Q: What does r2SCAN with HSE06 band edges give for a gallium monovacancy in GaN (gallium mononitride)?
A: The unpaired-electron count n_unp at a net charge of +3 is 0.00, the unpaired-electron count n_unp at a net charge of +1 is 0.00, the unpaired-electron count n_unp at a net charge of 0 is 3, the unpaired-electron count n_unp at a net charge of -1 is 2, the unpaired-electron count n_unp at a net charge of -2 is 1 and the unpaired-electron count n_unp at a net charge of -3 is 0.00.

Task: estimate the r2SCAN with HSE06 band edges result for a thulium monovacancy in LaTmO₃ (lanthanum thulium oxide) (Pnma, orthorhombic) (remark: further charges may be stable).
Answer: number of unpaired spins in the +3 charge state (4f electrons not counted) 0.00, number of unpaired spins in the +2 charge state (4f electrons not counted) 1, number of unpaired spins in the +1 charge state (4f electrons not counted) 0.00 and number of unpaired spins in the -3 charge state (4f electrons not counted) 0.00